1. transgranular (lattice) diffusion of Ge in fcc Cu: r²SCAN (remark: this method missed its lab check) Q (formation + migration) 1.75 eV
2. grain boundary diffusion of Cl in bcc Mo along the Σ5(310)[001] symmetric tilt boundary: GGA-PBEsol (remark: the same calculation in r2SCAN missed its lab check) activation energy Q for diffusion parallel to [001], incl. any defect formation 0.99 eV, activation energy Q for diffusion parallel to [13̄0], incl. any defect formation 0.99 eV, minimum activation energy over directions, referenced to bulk diffusion -2.18 eV, segregation-corrected activation energy difference, Qgb + E_seg − Q_bulk (easiest direction) -3.73 eV
3. intergranular diffusion of Se along the Σ9 (221)[11̄0] symmetric tilt boundary in fcc Ag: GGA-PBEsol (remark: the same calculation in r2SCAN missed its lab check) activation energy Q for diffusion parallel to [11̄0], incl. any defect formation 0.66 eV, activation energy Q for diffusion parallel to [114̄], incl. any defect formation 1.07 eV, minimum activation energy over directions, referenced to bulk diffusion -0.81 eV, segregation-corrected activation energy difference, Qgb + E_seg − Q_bulk (easiest direction) -1.17 eV
4. intergranular diffusion of Ge in fcc Al along the (321)[1̄11] symmetric tilt CSL boundary (Σ7): GGA-PBEsol (remark: the same calculation in r2SCAN missed its lab check) activation energy Q for diffusion parallel to [1̄11], incl. any defect formation 0.85 eV, activation energy Q for diffusion parallel to [14̄5], incl. any defect formation 0.85 eV, minimum activation energy over directions, referenced to bulk diffusion -0.44 eV, segregation-corrected activation energy difference, Qgb + E_seg − Q_bulk (easiest direction) -0.71 eV